compound	symmetry	functional	result
Zr5S9F2	C2/m	r2SCAN	mass per unit volume 3.28 g/cm³; E_hull (compound itself excluded from the hull) 89 meV per atom; atomization energy per atom 5.61 eV atom⁻¹
titanium tin antimonide (TiSnSb)	Fddd	r2SCAN	mass per unit volume 7.31 g/cm³; E_hull (compound itself excluded from the hull) 49 meV per atom; atomization energy per atom 3.83 eV atom⁻¹; density of states at the Fermi level 0.52 per eV per atom